Computed values

crystal & symmetry & case & theory & remark & result & experiment \\
\hline
Mo2NiSi2 & C2/m, monoclinic & - & r²SCAN & - & DOS within ~0.2 eV of EF 0.438 states/eV per atom & - \\
Ag4TiMg & Cmmm, orthorhombic & +1.5% uniaxial strain along [100] & HSE & - & V/N 17 Å³/atom & - \\
SnAg2Se2Te & Cmc2_1, orthorhombic & - & MACE-MPA-0 (machine-learned potential) & - & Voigt–Reuss–Hill shear modulus 9.72 GPa; Hill-averaged Young's modulus 26.80 GPa; Poisson's ratio from the Hill-averaged bulk and shear moduli 0.379; longitudinal sound speed in the polycrystalline material 2.979 km/s; transverse sound velocity vt of the polycrystalline aggregate 1.315 km/s; θD^el 141.4 K & - \\
CuNi2 & Immm, orthorhombic & - & DFT-LDA & - & DOS within ~0.2 eV of EF 1.595 states/eV per atom; mean Fermi velocity ⟨vF⟩ 1.912 10⁵ m/s; spin polarization ratio near the Fermi energy -62.87 %; largest on-site spin moment 0.354 μ_B & - \\
Mn2FeCoC4 & I-4 & -3.6% uniaxial strain along [001] & GGA-PBEsol & - & V/N 9 Å³/atom & - \\
Ga2Sc4O & I4/mmm, tetragonal & - & MACE-MPA-0 (machine-learned potential) & - & C44 20.42 GPa; Poisson's ratio from the Hill-averaged bulk and shear moduli 0.296; longitudinal sound speed in the polycrystalline material 5.517 km/s; transverse sound velocity vt of the polycrystalline aggregate 2.967 km/s; θD^el 372.6 K & - \\
Cu2MgCl4 & Aem2 & at 1.5 GPa & GGA-PBEsol & - & theoretical minimum direct energy gap 1.260 eV & - \\
Cu5Ge & C2/m, monoclinic & - & MACE-MPA-0 (machine-learned potential) & - & bulk elastic modulus 123 GPa & - \\
AgNiMg2 & Fm-3m, cubic & - & HSE & - & theoretical band gap 0.0 eV & - \\
ZrB & Pnma, orthorhombic & - & MS-B86bl & - & DOS within ~0.2 eV of EF 0.605 states/eV per atom & - \\
Pb2SiS4 & P2_1/m, monoclinic & - & GGA-PBEsol & - & electron effective mass m* 0.33 m0 & - \\
In2Co & Fddd, orthorhombic & -0.75% uniaxial strain along [001] & GGA-PBEsol & - & theoretical band gap 0.0 eV & - \\
GeSi5 & C222 & -1.5% biaxial strain in the (001) plane & DFT-LDA & - & theoretical minimum direct energy gap 0.389 eV & - \\
C10H8Br2Fe & P2_1, monoclinic & at 1 GPa & HSE06+D3(BJ) & - & frequency of the lowest Γ-point optical mode (negative values denote imaginary frequencies) 33.56 cm⁻¹ & - \\
pyrite-type PtBi2 & Pa-3 & - & BLYP & - & DOS within ~0.4 eV of EF 0.499 states/eV per atom & - \\
Sc4La2As2S & Cm, monoclinic & -2.4% biaxial strain in the (001) plane, other dimensions held & GGA-PBEsol & - & DOS within ~0.2 eV of EF 0.896 states/eV per atom; strain energy 12.62 meV atom⁻¹; avg. in-plane stress (+ = tension) -3.879 GPa & - \\
SnS2 & R-3m, rhombohedral & on the lattice of SnSe2 & rev-vdW-DF2 & - & bulk elastic modulus 12 GPa & SnS2 (berndtite, P-3m1): bulk modulus 29 GPa (single crystal, isothermal, linear P-V fit to 5 GPa, static compression) \\
InPt7 & Fm-3m, cubic & - & GGA-PBEsol & without LO-TO splitting & ω_max(Γ) 205 cm⁻¹ & - \\
FeHfH & Pmma, orthorhombic & - & rVV10 & - & V/N 11 Å³/atom & - \\
Ti2ZrN & Cmmm, orthorhombic & - & MS-B86bl & - & DOS within ~0.2 eV of EF 0.435 states/eV per atom; mean Fermi velocity ⟨vF⟩ 3.658 10⁵ m/s & - \\
Ti2Tl2O7 & C2/m, monoclinic & on the lattice of In2Ti2O7 & r²SCAN & - & theoretical band gap 2.3 eV & - \\
Zn4CuAg & C2/m, monoclinic & -4.5% biaxial strain in the (100) plane & r²SCAN & - & DOS within ~0.2 eV of EF 0.197 states/eV per atom; strain energy 19.63 meV atom⁻¹; avg. in-plane stress (+ = tension) -4.589 GPa & - \\
SrScAg2Ga2 & P-3m1 & +2.25% uniaxial strain along [0001], other dimensions held & optB86b-vdW & - & DOS within ~0.2 eV of EF 0.555 states/eV per atom; strain energy 2.622 meV atom⁻¹; stress along the uniaxial loading direction (positive for tension) 1.901 GPa & - \\
post-perovskite MgGeO3 & - & -1% biaxial strain in the (001) plane & r²SCAN & - & mh* (harmonic average over directions) 1.689 m0; strain energy 2.939 meV atom⁻¹; avg. in-plane stress (+ = tension) -4.733 GPa & - \\